DFT results

We ran DFT (PBE) on a 2D sheet of WTe2 (tungsten ditelluride) (remark: doubtful: it includes the strain energy of another functional's geometry) and found that its formation energy per atom is -0.1 eV per atom.

When MgSiP2 (magnesium silicon phosphide) [No. 33] is calculated with DFT (PBE) (remark: doubtful: it includes the strain energy of another functional's geometry), the formation energy per atom is -0.4 eV per atom.

We ran PET-OMat-S (machine-learned potential) on ordered Ge0.9Si0.1 [No. 44] and found that its formation energy per atom is 0.0 eV per atom.

When IrCuAl2 [No. 123] is calculated with RPBE (remark: doubtful: it includes the strain energy of another functional's geometry), the formation energy per atom is -0.5 eV per atom.